Q: What does rev-vdW-DF2 give for Si3H8* + Br* → SiH3SiH2SiH2* + HBr* on Si-terminated TaSi2(10-12) (remark: not checked against measurements)?
A: The reaction energy with each species adsorbed separately is 0.55 eV.

Task: estimate the rev-vdW-DF2 result for CCHCHC* → CHCHC* + C* on the Si/Ti-terminated C54-TiSi2(131) surface (a < b < c) (remark: not checked against measurements; the surface itself rearranges).
Answer: reaction energy with each species adsorbed separately 0.52 eV